Calculated properties

HSE03 gives B1 ZnSe (under biaxial strain of +2% in the (001) plane) a D(E) averaged from about 0.2 eV below to about 0.2 eV above E$_{F}$ of 0.201 states/eV per atom, an average Fermi velocity of 3.971 10⁵ m/s, an elastic strain energy of 5.826 meV atom⁻¹ and a mean in-plane stress σ$_{∥}$ (positive = tensile) of 2.304 GPa.
SevenNet-0 (machine-learned potential) gives CuGeF$_{6}$ [P$\bar{1}$, triclinic] (under biaxial strain of -1% in the (001) plane) (remark: without LO-TO splitting) a highest phonon wavenumber at q = 0 (without LO–TO splitting) of 587 cm-1.
GGA-PBEsol predicts that CaAgSb [P6$_{3}$mc, hexagonal] (remark: without LO-TO splitting) has a highest phonon wavenumber at q = 0 (without LO–TO splitting) of 219 cm-1.
HSE06 hybrid DFT predicts that AgCuAl$_{6}$ [P4/mmm, tetragonal] has a theoretical E$_{gap}$ of 0.00 eV.
r2SCAN meta-GGA predicts that Ag$_{2}$CdSe$_{4}$ [I4$_{1}$/a, tetragonal] (remark: without LO-TO splitting) has a highest phonon wavenumber at q = 0 (without LO–TO splitting) of 241 cm-1.
r2SCAN meta-GGA predicts that LaYPt$_{2}$B$_{2}$N$_{2}$ [P4mm, tetragonal] has a D(E) averaged from about 0.2 eV below to about 0.2 eV above E$_{F}$ of 0.254 states/eV per atom.
r2SCAN meta-GGA predicts that SnV2O6 [C2/c] (on the lattice of SnNb2O6) has a mean distance to the closest neighbouring atom of 1.761 Å and an avg. NN distance at the V site (6 neighbors) of 1.990 Å.
HSE06 hybrid DFT gives VSi$_{2}$C$_{3}$ [P3m1, trigonal] a D(E) averaged from about 0.2 eV below to about 0.2 eV above E$_{F}$ of 0.087 states/eV per atom, a spin polarisation near the Fermi level of 99.59 %, a c$_{11}$ of 270.6 GPa, a c$_{12}$ of 284.5 GPa, a c$_{13}$ of 89.53 GPa and a c$_{33}$ of 466.9 GPa.